Q: What does LDA give for a neutral Pd vacancy (site 3 of 4) in ZrPd9Sb2 (P4/mmm) (24-atom cell)?
A: The electronic DOS in a window of about ±0.4 eV centered on the Fermi energy is 0.501 states/eV per atom.

Q: What does r2SCAN give for As substituting for Si in Y2Pd5Si2 (P4/mmm) (1 in 8)?
A: The electronic DOS in a window of about ±0.4 eV centered on the Fermi energy is 0.303 states/eV per atom.

Q: What does OFR2 give for a neutral Rh interstitial in Ca2RuRh3Si4 (P-4m2) (30-atom cell)?
A: The electronic DOS in a window of about ±0.4 eV centered on the Fermi energy is 0.388 states/eV per atom.

Q: What does MS1 give for Ti_Zr in Ga4 Sc1 Zr1 (F-43m) (on 1 of 4 sublattice sites)?
A: The electronic DOS in a window of about ±0.4 eV centered on the Fermi energy is 0.410 states/eV per atom.

Task: estimate the HSE06 result for a neutral Ca-on-Y antisite in CaYPt2 (P4/mmm) (32-atom cell).
Answer: electronic DOS in a window of about ±0.4 eV centered on the Fermi energy 0.351 states/eV per atom

Task: estimate the HSE12 result for Pb_In in In1 Mn4 Nb1 (F-43m) (on 1 of 4 sublattice sites).
Answer: electronic DOS in a window of about ±0.4 eV centered on the Fermi energy 0.246 states/eV per atom, degree of spin polarisation around E_F -50.87 %, net spin magnetisation per cell 55.04 μB and maximum atom-resolved spin moment 3.793 μB

Task: estimate the PBEsol result for neutral Zr_Ti in C2 Ti3 Zr1 (P-3m1) (36-atom host supercell).
Answer: electronic DOS in a window of about ±0.4 eV centered on the Fermi energy 0.851 states/eV per atom

Task: estimate the PBEsol result for neutral B_i in Mo2 P7 Ta3 W2 (P3m1) (42-atom host supercell).
Answer: electronic DOS in a window of about ±0.4 eV centered on the Fermi energy 0.380 states/eV per atom

Task: estimate the PBEsol result for neutral F_i in Ca1 Nb1 O7 Si2 (C2) (33-atom host supercell).
Answer: electronic DOS in a window of about ±0.4 eV centered on the Fermi energy 0.513 states/eV per atom

Q: What does rev-vdW-DF2 give for Sr_Ca in Bi1 Ca2 Pd3 (R-3m) (doped with 25% strontium)?
A: The electronic DOS in a window of about ±0.4 eV centered on the Fermi energy is 0.457 states/eV per atom.

Q: What does PBEsol give for K substituting for La in La2FeIn8 (P4/mmm) (1 in 8) (remark: not the ground state)?
A: The electronic DOS in a window of about ±0.4 eV centered on the Fermi energy is 0.639 states/eV per atom, the degree of spin polarisation around E_F is -31.01 % and the maximum atom-resolved spin moment is 1.844 μB.

Task: estimate the r2SCAN result for Ir_Co (8-fold site) in Al2 Co3 Fe1 (P4/mmm) (on 1 of 12 sublattice sites).
Answer: electronic DOS in a window of about ±0.4 eV centered on the Fermi energy 0.255 states/eV per atom, degree of spin polarisation around E_F 21.98 %, net spin magnetisation per cell 20.88 μB and maximum atom-resolved spin moment 2.969 μB

Q: What does r2SCAN give for neutral Al_Ga in Al6 Co1 Ga2 (P31m) (54-atom host supercell)?
A: The electronic DOS in a window of about ±0.4 eV centered on the Fermi energy is 0.270 states/eV per atom.

Q: What does r2SCAN+D3(BJ) give for neutral Sc_Y in Sc4 Y1 (C2/m) (30-atom host supercell)?
A: The electronic DOS in a window of about ±0.4 eV centered on the Fermi energy is 1.745 states/eV per atom.

Q: What does r2SCAN give for Cu4 Ta1 Zn5 (P4/mmm)?
A: The electronic DOS in a window of about ±0.4 eV centered on the Fermi energy is 0.284 states/eV per atom.

Task: estimate the AM05 result for Ag1 Hf1 Pt6 (P4/mmm).
Answer: electronic DOS in a window of about ±0.4 eV centered on the Fermi energy 0.790 states/eV per atom